lonsdaleite Ge, +2.4% [112̄0] uniaxial strain, lateral dimensions fixed | DFT-PBEsol | lowest optical phonon frequency at Γ (imaginary shown as negative) 49.49 cm⁻¹
Cu (Fd3̄m) | DFT-PBEsol | lowest optical phonon frequency at Γ (imaginary shown as negative) -57.60 cm⁻¹
TaSbO₅ (I4mm) | DFT-PBE | lowest optical phonon frequency at Γ (imaginary shown as negative) -148.0 cm⁻¹
CaAu₂In (Fm3̄m) | AM05 | lowest optical phonon frequency at Γ (imaginary shown as negative) 57.64 cm⁻¹
Ga2AlSbAs2 (I-4m2) | PET-OMAD-S (machine-learned potential) | lowest optical phonon frequency at Γ (imaginary shown as negative) 60.78 cm⁻¹
SrCa₆Sn (P4/mmm) | SevenNet-0 (machine-learned potential) | lowest optical phonon frequency at Γ (imaginary shown as negative) 35.37 cm⁻¹
ZnSnN₂ (P3m1) | DFT-PBE | lowest optical phonon frequency at Γ (imaginary shown as negative) 91.83 cm⁻¹
GeSi₅ (I4̄m2), at 2 GPa | Tersoff (force field) | lowest optical phonon frequency at Γ (imaginary shown as negative) 166.9 cm⁻¹
Al₃P₂As (Imm2), ε_[001] = +2%, uniaxial | DFT-PBEsol | lowest optical phonon frequency at Γ (imaginary shown as negative) 105.4 cm⁻¹ | average high-frequency dielectric constant 8.768
SiGe (Imm2), +2% (001) biaxial strain, out-of-plane dimension fixed | Tersoff (force field) | lowest optical phonon frequency at Γ (imaginary shown as negative) 114.7 cm⁻¹
GeC₅ (P3m1), biaxial ε∥ = -1.2%, (0001) plane | DFT-PBEsol | lowest optical phonon frequency at Γ (imaginary shown as negative) 225.4 cm⁻¹ | average high-frequency dielectric constant 7.410 | n_avg (long-wavelength limit, mean over directions) 2.722 | birefringence n∥ − n⊥ relative to the optic axis 0.058
In₄Te₂SeS (Pm) | PBE+D3(BJ) | lowest optical phonon frequency at Γ (imaginary shown as negative) 33.55 cm⁻¹
Sn₂SeTe (P4/mmm) | DFT (r2SCAN) | lowest optical phonon frequency at Γ (imaginary shown as negative) -78.13 cm⁻¹
AgCo₂Sn (F4̄3m) | MACE-MPA-0 (machine-learned potential) | lowest optical phonon frequency at Γ (imaginary shown as negative) 55.02 cm⁻¹
GaS (P6̄m2) | PBE+D3(BJ) | lowest optical phonon frequency at Γ (imaginary shown as negative) 24.13 cm⁻¹
Sc₅In₂N₇ (I4/mmm) | PET-OMat-S (machine-learned potential) | lowest optical phonon frequency at Γ (imaginary shown as negative) 84.40 cm⁻¹
TaAsCl, nanosheet, uniaxial Δa/a0 = +1.6%, with a the shortest lattice vector | DFT-PBE (remark: doubtful: the cells may differ in a second way, such as a distortion that only some of them made, so their differences needn't come from the stated change) | lowest optical phonon frequency at Γ (imaginary shown as negative) 87.64 cm⁻¹
LaYTa₂O₈ (P2) | MACE-MPA-0 (machine-learned potential) | lowest optical phonon frequency at Γ (imaginary shown as negative) 86.73 cm⁻¹
Cs₃Cl₂Br (P6̄m2) | DFT-PBE | lowest optical phonon frequency at Γ (imaginary shown as negative) 28.48 cm⁻¹ | average high-frequency dielectric constant 2.433
marcasite FeTe₂ (Pnnm) | DFT (r2SCAN) | lowest optical phonon frequency at Γ (imaginary shown as negative) 116.4 cm⁻¹
Ti₂RhAl (P4/mmm) | MACE-MPA-0 (machine-learned potential) (remark: doubtful: it relaxed to a cell whose proportions differ from the given one's by over 8%) | lowest optical phonon frequency at Γ (imaginary shown as negative) 108.0 cm⁻¹
GeBiSbTe₄ (R3m) | rVV10 | lowest optical phonon frequency at Γ (imaginary shown as negative) 34.48 cm⁻¹
MgZnO₂ (R3m), biaxial ε∥ = -2%, (101̄0) plane | DFT-PBE | lowest optical phonon frequency at Γ (imaginary shown as negative) 112.3 cm⁻¹ | average high-frequency dielectric constant 3.818 | n_avg (long-wavelength limit, mean over directions) 1.954
HfWB (P3m1) | PET-OMat-S (machine-learned potential) | lowest optical phonon frequency at Γ (imaginary shown as negative) 131.2 cm⁻¹